{"formula": "Ge6Ni6U", "sg": "No. 191", "xc": "HSE06", "magnetic moment [μB per atom]": 0.41}
{"formula": "Au2CuSn4", "sg": "No. 12", "xc": "PBEsol", "electronic DOS in a window of about ±0.2 eV centered on the Fermi energy [states/eV per atom]": 0.331}
{"formula": "CuFe2MoPt4", "sg": "No. 123", "case": "(001) plane strained biaxially by -0.75%", "xc": "EAM (force field)", "mean atomic volume [Å³/atom]": 13.5}
{"formula": "Cs2F5ORbTa", "sg": "No. 107", "xc": "SCAN+rVV10", "remark": "doubtful: a missing or small moment may come from starting with too little spin, or none", "electronic DOS in a window of about ±0.2 eV centered on the Fermi energy [states/eV per atom]": 0.547}